crystal, space group, case, method, remark, "lowest phonon frequency at 17.5% tensile strain (small-supercell wavevectors, translational modes excluded, negative if imaginary) [THz]"
wolfram (W), Pm-3n, "A15, tension ∥ [110], all other σ_ij = 0", r²SCAN, past the first instability in r2SCAN, -1.57